Computed values

Task: estimate the PBEsol result for Li4TaBiNb2O12 (R3).
Answer: hole mass (harmonic mean over directions) 2.460 m_e

Q: What does LDA give for rhombohedral ordered PbZr₀.₅Ti₀.₅O₃ (R3m, #160) ((0001) biaxial strain, ε_∥ = +1%, ε_⊥ = 0)?
A: The hole mass (harmonic mean over directions) is 0.655 m_e.